Calculated properties

Calculations on BaAl2Te4 in Cccm with r²SCAN+rVV10 yield a m<sub>e</sub>* (DOS) of 0.33 m_e, a N<sub>C</sub> (300 K) of 4.8e+18 cm^-3, a ΔE to next CB of 1.01 eV, a valence-band hole effective mass of 0.84 m_e, a valence-band density-of-states effective mass of 2.4 m_e and a N<sub>V</sub> (300 K) of 9.5e+19 cm^-3.
Calculations on AgZnScF<sub>6</sub> in P-31c with DFT (r2SCAN) yield a m<sub>e</sub>* (DOS) of 0.58 m_e, a N<sub>C</sub> (300 K) of 1.1e+19 cm^-3, a ΔE to next CB of 1.12 eV, a valence-band hole effective mass of 11 m_e, a valence-band density-of-states effective mass of 25 m_e and a N<sub>V</sub> (300 K) of 3.1e+21 cm^-3.
With r²SCAN+U, we obtain for Na2RaU2O7 in I4/mmm a m<sub>e</sub>* (DOS) of 13 m_e, a N<sub>C</sub> (300 K) of 1.2e+21 cm^-3, a ΔE to next CB (same spin) of 0.00 eV, a valence-band density-of-states effective mass of 38 m_e, a N<sub>V</sub> (300 K) of 5.8e+21 cm^-3 and a splitting between the top valence band and the next same-spin band of 0.00 eV.
Calculations on δ-Mg(BH<sub>4</sub>)<sub>2</sub> with DFT (r2SCAN) yield a m<sub>e</sub>* (DOS) of 0.61 m_e, a N<sub>C</sub> (300 K) of 1.2e+19 cm^-3, a ΔE to next CB of 0.77 eV, a valence-band hole effective mass of 3.1 m_e, a valence-band density-of-states effective mass of 4.5 m_e and a N<sub>V</sub> (300 K) of 2.4e+20 cm^-3.